DFT results

We ran r2SCAN+rVV10//rev-vdW-DF2 on the reaction of adsorbed cyclo[C(C(C)(CH2))CCHC(CH2)CHCH] with adsorbed O to adsorbed cyclo[C(C(C)(CH2))CCC(CH2)CHCH] and OH on Ru(10-15) (remark: not checked against measurements) and found that its ΔE_rxn (species adsorbed separately) is 0.18 eV. We ran optB88-vdW//rev-vdW-DF2 on the reaction MoO(C6H6)* → Mo(C6H6)* + O* on Mo(111) (remark: this method puts whole depositions too far uphill) and found that its ΔE_rxn (species adsorbed separately) is -0.05 eV.